DFT results

r²SCAN predicts that Au4Rb3Cs12 (space group #229) has a volume of 83 Å³/atom.
r2SCAN+rVV10 predicts that Cd2AsBr (space group #122) has a density of 5.15 g/cm³, an energy above competing phases of 48 meV/atom and a cohesive energy of 2.24 eV/atom.
r2SCAN+rVV10 predicts that the (103) facet of V6O11 (space group #2) has a work function of 5.0 eV.
r²SCAN predicts that Cu2ZnSiTe2S2 (space group C2) has a shear modulus of 32 GPa and a Young's modulus of 83 GPa.
HSE06+D3 predicts that pyroxene-type GaBiO3 has a theoretical band gap of 3.1 eV.
r²SCAN gives wurtzite GaP (space group P63mc) a lattice thermal conductivity in its best direction at 300 K by the Boltzmann equation in r2SCAN of 111.19 W/(m K) and a rise in the lattice thermal conductivity in r2SCAN at 300 K with one isotope of each element of 10.2 %.
GGA-PBEsol gives Mn3YBa2O7 (space group #47) a density of 6.28 g/cm³ and a states at Fermi level of 0.18 per eV per atom.
r²SCAN predicts that InSbSe (space group #62) has a volume of 31 Å³/atom.